Simulation summary

[PBEsol] orthorhombic MnNi2Cu in Cmmm (remark: not the ground state; doubtful): net magnetic moment = 0.81 μB per atom
[LAK] CuCrS2 in R3m, +2% biaxial strain in the (0001) plane: net magnetic moment = 0.75 μB per atom